Calculated properties

strontium metasilicate (10-1) on cubic germanium telluride (111) by r2SCAN+rVV10 with HSE06 band edges => E_v(SrSiO3) - E_v(GeTe) -4.34 eV, E_c(SrSiO3) - E_c(GeTe) 1.84 eV